First-principles data

Task: estimate the rev-vdW-DF2//r2SCAN+rVV10 result for the reaction H(surface) + HCl(g) → Cl(surface) + H2(g) on Si(100) 2×1 with both atoms of every dimer bearing one H, and Cl in place of 0.8 H per nm² (1.18 nm² cell) (remark: r2SCAN+rVV10 missed its lab check on metals).
Answer: mean energy of reaction for building up this coverage from zero -0.85 eV

Q: What does RPBE//r2SCAN+rVV10 give for the reaction O(surface) + Cl2(g) → 2 Cl(surface) + 1/2 O2(g) on initially bare anatase TiO2(101), after replacing 7.8 O per nm² by 2 Cl each (1.16 nm² cell) (remark: not checked against measurements; a rebuilt layer, which a real surface needn't reach)?
A: The mean energy of reaction for building up this coverage from zero is 0.43 eV.

Task: estimate the RPBE//r2SCAN+rVV10 result for the reaction N(surface) + 3 HF(g) → 3 F(surface) + NH3(g) on rearranged form of amorphous Si3N4 with F and NH, after replacing 5.2 N per nm² by 3 F each (1.16 nm² cell) (remark: not checked against measurements; a rebuilt layer, which a real surface needn't reach; its edge-sharing tetrahedra may be unusually reactive; one patch of a glass that a learned potential made).
Answer: mean energy of reaction for building up this coverage from zero -2.70 eV and interval-averaged reaction energy (coverage from 3.4/nm² to the current coverage) -1.50 eV

Task: estimate the rev-vdW-DF2//r2SCAN+rVV10 result for the reaction HF(g) → F(surface) + 1/2 H2(g) on F/Cu(111) with 18.2 F atoms nm⁻² adsorbed on the originally clean surface (0.66 nm² cell) (remark: r2SCAN+rVV10 missed its lab check; a rebuilt layer, which a real surface needn't reach).
Answer: mean energy of reaction for building up this coverage from zero 0.19 eV

Q: What does HSE06//r2SCAN+rVV10 give for the reaction O(surface) + 2 HCl(g) → 2 Cl(surface) + H2O(g) on initially bare m-ZrO₂(1̄11) after substitution of 5.3 O/nm² by 2 Cl per O removed (1.33 nm² cell) (remark: not checked against measurements; a rebuilt layer, which a real surface needn't reach)?
A: The mean energy of reaction for building up this coverage from zero is -0.92 eV and the interval-averaged reaction energy (coverage from 3.0/nm² to the current coverage) is -0.14 eV.

Task: estimate the rev-vdW-DF2//r2SCAN+rVV10 result for the reaction H(surface) + 1/2 Br2(g) → Br(surface) + 1/2 H2(g) on Si0.5Ge0.5(100)-(2×1), with one H on each dimer atom, after replacing 1.6 H per nm² by Br (1.23 nm² cell) (remark: r2SCAN+rVV10 missed its lab check on metals; one random arrangement of the alloy).
Answer: mean energy of reaction for building up this coverage from zero -1.37 eV

Task: estimate the RPBE//r2SCAN+rVV10 result for the reaction O(surface) + H2S(g) → S(surface) + H2O(g) on initially bare monoclinic HfO2(-111), after replacing 0.8 O per nm² by S (1.31 nm² cell) (remark: not checked against measurements).
Answer: mean energy of reaction for building up this coverage from zero -0.26 eV

Task: estimate the HSE06//r2SCAN+rVV10 result for the reaction 1/2 F2(g) → F(surface) on initially unpassivated, dimerized germanium (100) in the buckled p(2×2) structure, after adsorbing 3.1 fluorine atoms per nm² (1.28 nm² cell) (remark: r2SCAN+rVV10 missed its lab check on metals).
Answer: mean energy of reaction for building up this coverage from zero -3.68 eV and interval-averaged reaction energy (coverage from 1.6/nm² to the current coverage) -3.64 eV

Q: What does RPBE//r2SCAN+rVV10 give for the reaction HCl(g) → HCl(surface, split or whole) on reconstructed clean β-Ga₂O₃(010) surface after adsorption of 15.3 HCl molecules per nm² (1.37 nm² cell) (remark: not checked against measurements; a rebuilt layer, which a real surface needn't reach)?
A: The mean energy of reaction for building up this coverage from zero is -0.53 eV and the interval-averaged reaction energy (coverage from 10.2/nm² to the current coverage) is -0.05 eV.

Task: estimate the HSE06//r2SCAN+rVV10 result for the reaction OH(surface) + 1/2 Cl2(g) → Cl(surface) + 1/2 O2(g) + 1/2 H2(g) on hydroxylated MgO(111), with 13.1 bridging OH per nm², after replacing 3.3 OH per nm² by Cl (0.92 nm² cell) (remark: not checked against measurements).
Answer: mean energy of reaction for building up this coverage from zero 1.42 eV

Q: What does RPBE//r2SCAN+rVV10 give for the reaction HF(g) → HF(surface, split or whole) on 4H-SiC(0001), with one H on each top Si atom, after adsorbing 1.0 HF per nm² (0.98 nm² cell) (remark: r2SCAN+rVV10 missed its lab check on metals; a rebuilt layer, which a real surface needn't reach; on the hexagonally stacked one of this polytype's two terraces)?
A: The mean energy of reaction for building up this coverage from zero is 0.29 eV.

Task: estimate the r2SCAN+rVV10 result for the reaction O(surface) + Cl2(g) → 2 Cl(surface) + 1/2 O2(g) on initially bare wurtzite ZnO(10-10), after replacing 1.5 O per nm² by 2 Cl each (1.34 nm² cell) (remark: not checked against measurements).
Answer: mean energy of reaction for building up this coverage from zero -1.94 eV